Ti5Cr in P-62m
functional: SevenNet-0 (machine-learned potential)
remark: doubtful: it relaxed to a cell whose proportions differ from the given one's by over 8%
Hill shear modulus: 20.15 GPa
Hill Young's modulus E_H: 57.36 GPa
single-crystal elastic constant C11: 148.8 GPa
single-crystal elastic constant C12: 121.2 GPa
single-crystal elastic constant C13: 103.1 GPa
single-crystal elastic constant C33: 168.7 GPa

Co1 Mo2 Pt1 in I4/mmm
functional: PET-OMat-S (machine-learned potential)
Hill shear modulus: 112.3 GPa
Hill Young's modulus E_H: 293.0 GPa
single-crystal elastic constant C11: 323.8 GPa
single-crystal elastic constant C12: 239.1 GPa
single-crystal elastic constant C13: 182.2 GPa
single-crystal elastic constant C33: 390.2 GPa

Ni1 Rh1 Sb2 Sr1 in P4/nmm
functional: SevenNet-l3i5 (machine-learned potential)
Hill shear modulus: 23.79 GPa
Hill Young's modulus E_H: 65.33 GPa
single-crystal elastic constant C11: 119.6 GPa
single-crystal elastic constant C12: 57.86 GPa
single-crystal elastic constant C13: 74.88 GPa
single-crystal elastic constant C33: 118.2 GPa

Al1 B2 in P6/mmm
functional: PET-OMAD-S (machine-learned potential)
Hill shear modulus: 104.8 GPa
Hill Young's modulus E_H: 264.5 GPa
single-crystal elastic constant C11: 564.4 GPa
single-crystal elastic constant C12: 97.28 GPa
single-crystal elastic constant C13: -0.44 GPa
single-crystal elastic constant C33: 394.0 GPa
expt.: Young's modulus 500 GPa (platelet)

Al2 C1 Ir1 Ni4 Ru1 in P4mm, 1/1 superlattice
functional: PET-OMat-S (machine-learned potential)
Hill shear modulus: 82.58 GPa
Hill Young's modulus E_H: 217.4 GPa
maximum zone-centre phonon frequency ω_max of the modelled cell: 722.5 cm-1
Hill-averaged Poisson ratio: 0.316
isotropic aggregate V_P: 5.761 km/s
isotropic aggregate V_S: 2.987 km/s

CoFeAl4 in P4/mmm
functional: PET-OMat-S (machine-learned potential)
Hill shear modulus: 67.67 GPa
Hill Young's modulus E_H: 173.7 GPa
single-crystal elastic constant C11: 167.5 GPa
single-crystal elastic constant C12: 128.9 GPa
single-crystal elastic constant C13: 107.7 GPa
single-crystal elastic constant C33: 177.9 GPa

Al1 Ga1 S1 Se1 Te1 in Cc, 1/1 superlattice
functional: PET-OMAD-S (machine-learned potential)
Hill shear modulus: 14.29 GPa
Hill Young's modulus E_H: 35.59 GPa
maximum zone-centre phonon frequency ω_max of the modelled cell: 444.8 cm-1
Hill-averaged Poisson ratio: 0.246
isotropic aggregate V_P: 3.271 km/s
isotropic aggregate V_S: 1.899 km/s

Co1 In1 Sn1 in P4/nbm, 2/2 superlattice
functional: MACE-MPA-0 (machine-learned potential)
Hill shear modulus: 45.08 GPa
Hill Young's modulus E_H: 115.1 GPa
Hill-averaged Poisson ratio: 0.277
isotropic aggregate V_P: 4.101 km/s
isotropic aggregate V_S: 2.278 km/s
Θ_D (elastic): 284.9 K

Ni2 Pd2 Si1 in Cmmm, 1/1 superlattice
functional: PET-OMat-S (machine-learned potential)
Hill shear modulus: 48.27 GPa
Hill Young's modulus E_H: 131.6 GPa
maximum zone-centre phonon frequency ω_max of the modelled cell: 368.8 cm-1
Hill-averaged Poisson ratio: 0.363
isotropic aggregate V_P: 5.080 km/s
isotropic aggregate V_S: 2.353 km/s

Ti2MgZnGa2 in P-3m1, 2 + 2 superlattice
functional: PET-MAD-S 1.6 (machine-learned potential)
Hill shear modulus: 58.54 GPa
Hill Young's modulus E_H: 145.1 GPa
Hill-averaged Poisson ratio: 0.239
isotropic aggregate V_P: 5.529 km/s
isotropic aggregate V_S: 3.237 km/s
Θ_D (elastic): 423.2 K

TaCoNiAl in F-43m, 1 + 1 superlattice
functional: PET-OMat-S (machine-learned potential)
Hill shear modulus: 38.23 GPa
Hill Young's modulus E_H: 107.7 GPa
maximum zone-centre phonon frequency ω_max of the modelled cell: 297.4 cm-1
Hill-averaged Poisson ratio: 0.409
isotropic aggregate V_P: 4.923 km/s
isotropic aggregate V_S: 1.935 km/s

Dy1 Gd1 H6 in P-6m2, 1/1 superlattice
functional: MACE-MPA-0 (machine-learned potential)
Hill shear modulus: 63.26 GPa
Hill Young's modulus E_H: 153.9 GPa
maximum zone-centre phonon frequency ω_max of the modelled cell: 1369 cm-1
Hill-averaged Poisson ratio: 0.216
isotropic aggregate V_P: 5.000 km/s
isotropic aggregate V_S: 3.008 km/s

ordered Ga2Se1.5S0.5Te in Cm
functional: SevenNet-l3i5 (machine-learned potential)
Hill shear modulus: 11.25 GPa
Hill Young's modulus E_H: 29.08 GPa
maximum zone-centre phonon frequency ω_max of the modelled cell: 321.3 cm-1
Hill-averaged Poisson ratio: 0.292
isotropic aggregate V_P: 2.914 km/s
isotropic aggregate V_S: 1.579 km/s

ordered Ba0.5Sr0.5Ga3Al in P4mm, 1/1 superlattice
functional: MACE-MPA-0 (machine-learned potential)
Hill shear modulus: 24.24 GPa
Hill Young's modulus E_H: 61.80 GPa
Hill-averaged Poisson ratio: 0.275
isotropic aggregate V_P: 3.914 km/s
isotropic aggregate V_S: 2.181 km/s
Θ_D (elastic): 255.2 K

Ag1 Al1 in P-3m1, 4/4 superlattice
functional: PET-MAD-S 1.6 (machine-learned potential)
Hill shear modulus: 25.01 GPa
Hill Young's modulus E_H: 68.57 GPa
Hill-averaged Poisson ratio: 0.371
isotropic aggregate V_P: 4.260 km/s
isotropic aggregate V_S: 1.931 km/s
Θ_D (elastic): 253.6 K

ordered Mo0.5W0.5Pt2 in Pmmm, 1/1 superlattice
functional: EAM (force field)
Hill shear modulus: 23.10 GPa
Hill Young's modulus E_H: 66.70 GPa
Hill-averaged Poisson ratio: 0.444
isotropic aggregate V_P: 3.502 km/s
isotropic aggregate V_S: 1.113 km/s
Θ_D (elastic): 150.6 K